Crystal & Symmetry & Case & lab value & Functional & Result \\
\hline
wurtzite ZnS & - & P_S defect & ZnS (phase not stated): defect level above the valence band 550 meV (for P, acceptor) & hybrid DFT (HSE06) & (2+/+) double donor level above the valence band 0.02 eV; (2+/+) double donor level below the conduction band 3.42 eV; (+/0) donor level above the valence band 0.41 eV; (+/0) donor level below the conduction band 3.02 eV; (0/-) acceptor level above the valence band 0.89 eV; (0/-) acceptor level below the conduction band 2.55 eV \\
W2MoSe6 & P-6m2 & Nb on Mo's site & - & r2SCAN+rVV10 with HSE06 band edges & (0/-) acceptor level above the valence band 0.11 eV; (0/-) acceptor level below the conduction band 1.42 eV \\